First-principles data

| crystal | case | method | remark | result |
|---|---|---|---|---|
| atomic I adsorbed on Si-terminated MnP-type RhSi(011) (axes b < a < c) | - | rev-vdW-DF2 | - | shortest bond from adsorbate I to surface Rh 2.81 Å; shortest bond from adsorbate I to surface Si 3.03 Å |
| Ru(cyclo[CCHCHCHCHCH])(chd) adsorbed on Ru(0001) precovered with 7.5 CO per nm² | 1.59 nm² cell, chd: 1,3-cyclohexadiene | optB88-vdW//rev-vdW-DF2 | the same calculation in rev-vdW-DF2 missed its lab check on clean surfaces | formation energy (against Ru(s), CH4(g) and H2(g)) 10.89 eV; change in adsorption energy from the clean surface (positive if weaker) 0.69 eV |
| gaseous W(C2H5)Cl5 | - | ωB97X-D3(BJ) | - | dipole moment 2.59 D |
| clean rutile TiO2(110) | surface O atom (bonded to 3 Ti; 1.1 Å below the surface's top heavy atom; one of 12 alike) | r2SCAN ΔSCF on r2SCAN+rVV10 geometries | - | core-level O 1s binding energy (from the vacuum level, calibrated to one measured line) 536.12 eV; core-level O 1s binding-energy shift (relative to the substrate's own line) 0.06 eV; initial-state part of the O 1s shift (relative to the substrate's own line) -0.13 eV; final-state (screening) part of the O 1s shift (relative to the substrate's own line) 0.19 eV |